First-principles data

| formula | system | theory | d_TS(Si–C) of the bond cleaved in the reaction [Å] | lower bound for the imaginary normal-mode frequency of the first-order saddle point [1/cm] | zero-point energy (ZPE) correction to the activation barrier [eV] |
|---|---|---|---|---|---|
| bare W(110) | reaction C6H13F3NSi* → C3H4F3* + C3H9NSi* at a full inhibitor layer of (dimethylamino)dimethyl(3,3,3-trifluoropropyl)silane (bound by SiMe2(C2H4CF3)(NMe2) → SiC6H13NF3* + CH3*; 1.3 per nm²), 1.48 nm² cell | r²SCAN+rVV10 | 2.47 | 263 | -0.04 |